Computed values

When HfRh2Ir (P4/mmm) is calculated with r²SCAN, the reflectivity for light of wavelength 450 nm is 51 %, the reflectivity for light of wavelength 550 nm is 51 %, the reflectivity for light of wavelength 633 nm is 63 % and the reflectivity for light of wavelength 650 nm is 62 %.
We ran r²SCAN on Ba₂Zn₃GaAl₄ (P-4m2) and found that its reflectivity for light of wavelength 450 nm is 58 %, its reflectivity for light of wavelength 550 nm is 53 %, its reflectivity for light of wavelength 633 nm is 58 % and its reflectivity for light of wavelength 650 nm is 58 %.
When AgPd₂Te₄ (P2/m) is calculated with r2SCAN+rVV10, the reflectivity for light of wavelength 450 nm is 57 %, the reflectivity for light of wavelength 550 nm is 61 %, the reflectivity for light of wavelength 633 nm is 65 % and the reflectivity for light of wavelength 650 nm is 65 %.
We ran r2SCAN+rVV10 on Ac₂Ga₂S (R-3m) and found that its reflectivity for light of wavelength 450 nm is 39 %, its reflectivity for light of wavelength 550 nm is 45 %, its reflectivity for light of wavelength 633 nm is 46 % and its reflectivity for light of wavelength 650 nm is 46 %.
When Au₄AlSn₅ (C2/m) is calculated with r²SCAN, the reflectivity for light of wavelength 450 nm is 69 %, the reflectivity for light of wavelength 550 nm is 70 %, the reflectivity for light of wavelength 633 nm is 71 % and the reflectivity for light of wavelength 650 nm is 72 %.
We ran r²SCAN on ErFe₄Al₉Si₆ (P4₂/nmc) and found that its reflectivity for light of wavelength 450 nm is 53 %, its reflectivity for light of wavelength 550 nm is 55 %, its reflectivity for light of wavelength 633 nm is 55 % and its reflectivity for light of wavelength 650 nm is 54 %.
We ran r²SCAN on CuAmSe₂ (P3m1) and found that its reflectivity for light of wavelength 450 nm is 23 %, its reflectivity for light of wavelength 550 nm is 19 %, its reflectivity for light of wavelength 633 nm is 21 % and its reflectivity for light of wavelength 650 nm is 21 %.
When Pt₄B (Ccce) is calculated with r²SCAN, the reflectivity for light of wavelength 450 nm is 50 %, the reflectivity for light of wavelength 550 nm is 60 %, the reflectivity for light of wavelength 633 nm is 62 % and the reflectivity for light of wavelength 650 nm is 62 %.
We ran r²SCAN on Mg₂Pt₃Si₅ (Cmc2₁) and found that its reflectivity for light of wavelength 450 nm is 47 %, its reflectivity for light of wavelength 550 nm is 48 %, its reflectivity for light of wavelength 633 nm is 49 % and its reflectivity for light of wavelength 650 nm is 50 %.
When YAgIn2 (P4/mmm) is calculated with r²SCAN, the reflectivity for light of wavelength 450 nm is 62 %, the reflectivity for light of wavelength 550 nm is 63 %, the reflectivity for light of wavelength 633 nm is 60 % and the reflectivity for light of wavelength 650 nm is 60 %.
When ScMgCu₁₀ (Pmmm) is calculated with r²SCAN, the reflectivity for light of wavelength 450 nm is 59 %, the reflectivity for light of wavelength 550 nm is 64 %, the reflectivity for light of wavelength 633 nm is 67 % and the reflectivity for light of wavelength 650 nm is 67 %.
We ran r²SCAN on CaMg2Au2Ga2 (R-3m) and found that its reflectivity for light of wavelength 450 nm is 42 %, its reflectivity for light of wavelength 550 nm is 45 %, its reflectivity for light of wavelength 633 nm is 64 % and its reflectivity for light of wavelength 650 nm is 66 %.
We ran r²SCAN on Hf₂TiPt₉ (P4/mmm) and found that its reflectivity for light of wavelength 450 nm is 58 %, its reflectivity for light of wavelength 550 nm is 59 %, its reflectivity for light of wavelength 633 nm is 60 % and its reflectivity for light of wavelength 650 nm is 59 %.
We ran r2SCAN+rVV10 on CuAuSe₂ (C2/m) and found that its reflectivity for light of wavelength 450 nm is 49 %, its reflectivity for light of wavelength 550 nm is 57 %, its reflectivity for light of wavelength 633 nm is 54 % and its reflectivity for light of wavelength 650 nm is 53 %.
We ran r²SCAN on TiCu₄Al (Cmmm) and found that its reflectivity for light of wavelength 450 nm is 50 %, its reflectivity for light of wavelength 550 nm is 51 %, its reflectivity for light of wavelength 633 nm is 53 % and its reflectivity for light of wavelength 650 nm is 53 %.
When IrPt₂Ge₄ (C2/m) is calculated with r²SCAN, the reflectivity for light of wavelength 450 nm is 48 %, the reflectivity for light of wavelength 550 nm is 52 %, the reflectivity for light of wavelength 633 nm is 55 % and the reflectivity for light of wavelength 650 nm is 55 %.
We ran r²SCAN on Y6C2Te3S (C2/m) and found that its reflectivity for light of wavelength 450 nm is 29 %, its reflectivity for light of wavelength 550 nm is 36 %, its reflectivity for light of wavelength 633 nm is 35 % and its reflectivity for light of wavelength 650 nm is 33 %.
When Nb2WMo (F-43m) is calculated with r²SCAN, the reflectivity for light of wavelength 450 nm is 58 %, the reflectivity for light of wavelength 550 nm is 58 %, the reflectivity for light of wavelength 633 nm is 59 % and the reflectivity for light of wavelength 650 nm is 60 %.
When Ag₂Au₉Ge (P4/mmm) is calculated with r²SCAN, the reflectivity for light of wavelength 450 nm is 54 %, the reflectivity for light of wavelength 550 nm is 68 %, the reflectivity for light of wavelength 633 nm is 75 % and the reflectivity for light of wavelength 650 nm is 75 %.
We ran r2SCAN+rVV10 on TaNbW₂S₈ (Pmm2) and found that its reflectivity for light of wavelength 450 nm is 35 %, its reflectivity for light of wavelength 550 nm is 31 %, its reflectivity for light of wavelength 633 nm is 27 % and its reflectivity for light of wavelength 650 nm is 26 %.
When YPt₂Sn₂ (P4/nmm) is calculated with r²SCAN, the reflectivity for light of wavelength 450 nm is 42 %, the reflectivity for light of wavelength 550 nm is 45 %, the reflectivity for light of wavelength 633 nm is 57 % and the reflectivity for light of wavelength 650 nm is 58 %.
We ran r²SCAN on Ni₂AgGa₂ (P4/mbm) and found that its reflectivity for light of wavelength 450 nm is 48 %, its reflectivity for light of wavelength 550 nm is 50 %, its reflectivity for light of wavelength 633 nm is 48 % and its reflectivity for light of wavelength 650 nm is 48 %.
We ran r²SCAN on BaAu₂Ge₂ (I4/mmm) and found that its reflectivity for light of wavelength 450 nm is 51 %, its reflectivity for light of wavelength 550 nm is 49 %, its reflectivity for light of wavelength 633 nm is 45 % and its reflectivity for light of wavelength 650 nm is 45 %.
When La₂NiSb₂ (P6₃/mmc) is calculated with r2SCAN+rVV10, the reflectivity for light of wavelength 450 nm is 38 %, the reflectivity for light of wavelength 550 nm is 39 %, the reflectivity for light of wavelength 633 nm is 45 % and the reflectivity for light of wavelength 650 nm is 46 %.
We ran r²SCAN on Rh₃Ge (I4/mcm) and found that its reflectivity for light of wavelength 450 nm is 61 %, its reflectivity for light of wavelength 550 nm is 63 %, its reflectivity for light of wavelength 633 nm is 65 % and its reflectivity for light of wavelength 650 nm is 64 %.
We ran r²SCAN on Y₄Pd₃Cu (Pmm2) and found that its reflectivity for light of wavelength 450 nm is 43 %, its reflectivity for light of wavelength 550 nm is 52 %, its reflectivity for light of wavelength 633 nm is 53 % and its reflectivity for light of wavelength 650 nm is 53 %.
We ran r²SCAN on Sc6TeSe5 (C2/m) and found that its reflectivity for light of wavelength 450 nm is 10 %, its reflectivity for light of wavelength 550 nm is 35 %, its reflectivity for light of wavelength 633 nm is 56 % and its reflectivity for light of wavelength 650 nm is 58 %.
When Ti₃NbSn₂C₂ (P3m1) is calculated with r²SCAN, the reflectivity for light of wavelength 450 nm is 49 %, the reflectivity for light of wavelength 550 nm is 46 %, the reflectivity for light of wavelength 633 nm is 45 % and the reflectivity for light of wavelength 650 nm is 46 %.
We ran r²SCAN on LaMgAgGa (F-43m) and found that its reflectivity for light of wavelength 450 nm is 54 %, its reflectivity for light of wavelength 550 nm is 60 %, its reflectivity for light of wavelength 633 nm is 64 % and its reflectivity for light of wavelength 650 nm is 64 %.
When SrMg₆Ag₆ (Immm) is calculated with r²SCAN, the reflectivity for light of wavelength 450 nm is 74 %, the reflectivity for light of wavelength 550 nm is 86 %, the reflectivity for light of wavelength 633 nm is 87 % and the reflectivity for light of wavelength 650 nm is 88 %.
When BaPtSn₃ (I4mm) is calculated with r²SCAN, the reflectivity for light of wavelength 450 nm is 54 %, the reflectivity for light of wavelength 550 nm is 56 %, the reflectivity for light of wavelength 633 nm is 55 % and the reflectivity for light of wavelength 650 nm is 54 %.
When Mg₂NiCu (Fm-3m) is calculated with r²SCAN, the reflectivity for light of wavelength 450 nm is 68 %, the reflectivity for light of wavelength 550 nm is 67 %, the reflectivity for light of wavelength 633 nm is 58 % and the reflectivity for light of wavelength 650 nm is 57 %.